With DFT (r2SCAN), we obtain for CuMg11Sr in C2/m, monoclinic an atomic volume of 23 Å³/atom.
Calculations on the Al3Ca2Si(20-25) surface in R-3m, rhombohedral with DFT (r2SCAN) yield a surface energy of 1.0 J m-2.
With r2SCAN+U, we obtain for a neutral Fe vacancy in FeCa2O4 in Cmce, orthorhombic (Fe-rich regime) an E_form of 6.2 eV.
Calculations on Zn3Rb2O4 in C2/c, monoclinic with the study of doping limits (r2SCAN, against HSE06's band edges) yield a depth of the n-type pinning level below the bottom of the conduction band of -0.25 eV and a Fermi-level limit for hole doping, measured upward from the top of the valence band of 0.30 eV.